formula & case & functional & remark & energy barrier measured from the isolated adsorbed reactants [eV] \\
\hline
cyclo[C(C(C)(CH3))CCHC(CH3)(O)CHCH](ads) + O(ads) → cyclo[C(C(C)(CH2))CCHC(CH3)(O)CHCH](ads) + OH(ads) on Ru(10-11) & - & RPBE//rev-vdW-DF2 & - & 1.56 \\
*BH3 + *Cl → *BH2 + *HCl on Ir(111) & - & r2SCAN+rVV10//rev-vdW-DF2 & the same calculation in rev-vdW-DF2 missed its lab check; only an estimate, as no saddle converged; the top lies below the separated reactants or products & 1.32 \\
HCOOH* + O* → HCOO* + OH* on Mo(110) (10.7 O/nm² precoverage) & A = 1.12 nm² & optB88-vdW//rev-vdW-DF2 & the same calculation in rev-vdW-DF2 missed its lab check on clean surfaces' barriers; the layer rearranges into a lower form than its reference; the layer has a lower arrangement that the search missed & 0.24 \\
Langmuir–Hinshelwood step cyclo[C(CH2CH3)(O)CHCCHCH](a) + O(a) → cyclo[C(CH2CH3)(O)CCCHCH](a) + OH(a) over Rh(211) & - & RPBE//rev-vdW-DF2 & - & 0.96 \\